Calculated properties

rhombohedral Co₈NiY₃ (space group R-3m, #166) by r2SCAN -> log moment slope with log volume 0.87, hydrostatic bulk modulus 115 GPa